* an N dangling bond (backed by three Ga) near the interface of SiO2 on the polar faces of Al0.25Ga0.75N, 0.9 Å into the Al0.25Ga0.75N from interface 2, the N face, (000-1), of Al0.25Ga0.75N against SiO2, total charge 0, reaction: N• + H2 → N-H + H: RPBE + transition-state theory with a kT/h prefactor (remark: one path at one site in one model; a route with other bond changes is lower; a higher saddle may be missing; not checked against measurements) log10(k<sub>forward</sub> [s⁻¹]), ZPE included, at 125 °C -4.8, log10(k<sub>forward</sub> [s⁻¹]), ZPE included, at 400 °C 2.7, log10(k<sub>rev</sub>/s⁻¹) with zero-point energy correction at 125 °C -6.6, log10(k<sub>rev</sub>/s⁻¹) with zero-point energy correction at 400 °C 1.6
* SiO<sub>2</sub> on a Si(001) substrate (model #2), Si dangling bond (backed by three Si, a centre of the Pb family) near the interface, 1.2 Å into the Si from interface 2, total charge 0, reaction: Si-H + H2O → Si-OH + H2: HSE06 + transition-state theory with a kT/h prefactor (remark: one path at one site in one model; a route with other bond changes is lower; not checked against measurements) log10(k<sub>forward</sub> [s⁻¹]), ZPE included, at 125 °C -9.1, log10(k<sub>forward</sub> [s⁻¹]), ZPE included, at 400 °C 0.1, log10(k<sub>rev</sub>/s⁻¹) with zero-point energy correction at 125 °C -13.5, log10(k<sub>rev</sub>/s⁻¹) with zero-point energy correction at 400 °C -2.5
* regular Si-O bond near the interface of Si4O5N2 on Si(001), 0.7 Å into the Si from interface 1, total charge 0, reaction: Si-O + HF → Si-F + H-O: r²SCAN+rVV10 + transition-state theory with a kT/h prefactor (remark: one path at one site in one model; not checked against measurements) log10(k<sub>forward</sub> [s⁻¹]), ZPE included, at 125 °C 8.8, log10(k<sub>forward</sub> [s⁻¹]), ZPE included, at 400 °C 10.7, log10(k<sub>rev</sub>/s⁻¹) with zero-point energy correction at 125 °C -3.3, log10(k<sub>rev</sub>/s⁻¹) with zero-point energy correction at 400 °C 3.5
* a Si dangling bond (backed by two C and one N) near the interface of nitrided SiO2 on 4H-SiC(11-20), 0.6 Å into the 4H-SiC from interface 2, total charge 0, reaction: Si-H → H in one of that atom's back bonds: RPBE + transition-state theory with a kT/h prefactor (remark: one path at one site in one model; the same calculation in HSE06 missed its lab check) log10(k<sub>forward</sub> [s⁻¹]), ZPE included, at 125 °C -23.4, log10(k<sub>forward</sub> [s⁻¹]), ZPE included, at 400 °C -8.3, log10(k<sub>rev</sub>/s⁻¹) with zero-point energy correction at 125 °C 8.9, log10(k<sub>rev</sub>/s⁻¹) with zero-point energy correction at 400 °C 10.8